Simulation summary

GaNi8Co4Fe3 [#139]; r2SCAN meta-GGA; formation energy: -0.11 eV per atom
Cu3Sc7Ge4W12S42 [P1]; r2SCAN meta-GGA; formation energy: -1.08 eV per atom